First-principles data

We ran optB88-vdW on a free-standing 2D crystal of MoSe4W and found that its ionisation energy is 5.47 eV.

When Au2ZnSiH8 (space group P3m1) is calculated with r²SCAN (remark: doubtful: it includes the strain energy of another functional's geometry), the ΔEf is 0.42 eV per atom.